| formula | symmetry | case | functional | remark | result |
|---|---|---|---|---|---|
| NaLa2RuO6 | P21/c | Li substituting for Na, 1 in 4 | DFT-r2SCAN | not the ground state | calculated width of the largest electronic gap close to E_F 1.115 eV; calculated HOMO-LUMO gap 1.115 eV |
| RhSbS3 | - | Ir substituting for Rh in a sheet, 1 in 8 | optB86b-vdW | - | VBM depth below vacuum 5.2 eV |
| Zn2ZrSc | Fm-3m | (110) facet, 7.0 Å thick layer | OFR2 | - | E_vac − E_F 4.0 eV |
| BiLaO4 | C2/c | (001) facet, 10.3 Å thick layer | HSE12 | - | calculated band gap E_g 2.7 eV |
| Ag3FrS2 | P-3m1 | - | RS-DDH | - | calculated width of the largest electronic gap close to E_F 3.585 eV; calculated HOMO-LUMO gap 3.585 eV |
| TiAg2Al | P4/mmm | (110) surface, 6.3 Å film | DFT-HSE06 | - | E_vac − E_F 4.1 eV |
| MgRu6As4 | P-6m2 | neutral Ru vacancy (11-fold site), 33-atom cell | HISS | - | average DOS within approximately ±0.4 eV of the Fermi level 0.387 states/eV per atom |
| Cu2La2P3 | P-1 | - | DFT-r2SCAN | - | average DOS within approximately ±0.4 eV of the Fermi level 0.117 states/eV per atom |
| Ni12Hf2P7 | P-6 | Hf-site Ti (15-fold site), on 1 of 4 sublattice sites | DFT-r2SCAN | - | lattice parameter a 8.926 Å; lattice constant c 3.531 Å; doped-site bond distance d_avg, averaged over the 15 nearest neighbours 2.844 Å; per-atom volume change ΔV/V_0 -0.593 % |
| Bi3SeS3 | P2_1/m | - | rev-vdW-DF2 | - | calculated band gap E_g 0.0 eV |
| purple plague (Al2Au) | - | (311) facet, 5.4 Å thick layer | DFT-r2SCAN | doubtful | average DOS within approximately ±0.2 eV of the Fermi level 0.422 states/eV per atom |
| SnInPt2Ba | P2_1/m | - | DFT-PBEsol | - | calculated band gap E_g 0.0 eV |